| formula | space group | system | functional | result |
|---|---|---|---|---|
| magnesia | - | +2.4% biaxial strain parallel to (110) | LDA | energy relative to the unstrained cell 12.25 meV/atom; mean in-plane stress, positive in tension 9.143 GPa |
| orthorhombic Ag2RuW | Ama2 | - | AM05 | density of states within about 0.2 eV of the Fermi level 0.528 states/eV per atom |